Computed values

DFT (r2SCAN) predicts that the F-F pair (F on Cu's site) in Cu (Fm-3m) (periodic simulation cell of 108 sites) (remark: the two sharing one site, which wasn't tried, may be lower) has a F-F distance (in the most stable configuration found) of 2.45 Å.